DFT results

When the ligand transfer F* + SiCl4 → Cl* + SiFCl3, which hands Cl to a top Al atom (originally bonded to 4 F and 2 O) on amorphous-state AlOF (A = 1.39 nm² per surface cell) is calculated with r2SCAN+rVV10 (remark: one site of one small amorphous model; the starting site has a lower form), the Cl-Al separation at the saddle point (bond formed in the reaction) is 2.42 Å, the Si-F separation at the saddle point (bond formed in the reaction) is 1.79 Å, the silicon-chlorine distance in the transition-state geometry, for the bond that breaks is 2.34 Å, the fluorine-aluminum distance in the transition-state geometry, for the bond that breaks is 3.15 Å and the lower bound on the imaginary frequency of the transition state is 51 cm⁻¹.